First-principles data

LDA predicts that Ga2 O4 Sc1 Se2 Y1 in I4mm, tetragonal (remark: doubtful: it includes the strain energy of another functional's geometry) has a ΔH<sub>mix</sub> relative to YGaO<sub>2</sub>Se (P4mm) and ScGaO<sub>2</sub>Se (P4mm) of 1.282 meV/atom.